Simulation summary

Compound & Space group & System & Method & Remark & Result & measured \\
\hline
Au1 Sc3 Si2 Y3 & P-62m, hexagonal & - & HSE12 & - & density of states within about 0.2 eV of the Fermi energy 0.939 states/eV per atom & - \\
Cu1 Mg1 Y2 & P4mm, tetragonal & at the lattice parameters of MgY2Ag & HSE06 & doubtful: the cells may be in different spin or electronic states, so their differences needn't come from the stated change & density of states within about 0.2 eV of the Fermi energy 0.475 states/eV per atom & - \\
O8 Si2 Ta1 Y1 & I-4m2, tetragonal & - & PBEsol & - & ε(0) 12.7 & - \\
Ge3 Si1 Sn1 & Imm2, orthorhombic & - & r²SCAN+rVV10 & doubtful: the gap is so narrow that the bands may be crossed or inverted & calculated minimum direct energy gap 0.070 eV & - \\
Ca1 Cu2 Sc1 Ta1 & I-4m2, tetragonal & - & WC & doubtful: it relaxed to a cell whose proportions differ from the given one's by over 8% & formation energy from the elements 0.23 eV per atom & - \\
CsNO3 & Pmmn & - & SevenNet-l3i5 (machine-learned potential) & - & formation energy from the elements -1.02 eV per atom & CsNO3 (P31): formation enthalpy -506 kJ/mol (298 K) \\
Mo1 Pt2 & Immm, orthorhombic & +1.6% (100) biaxial strain, out-of-plane dimension fixed & MEAM (force field) & - & softest optical mode frequency at q = 0 (negative if unstable) 54.16 cm⁻¹ & - \\
Au1 Zn1 Zr2 & I4/mmm, tetragonal & - & r2SCAN & doubtful & polarization-averaged intraband plasma energy 5.960 eV; intraband plasma energy for polarisation parallel to the basal plane 6.360 eV & - \\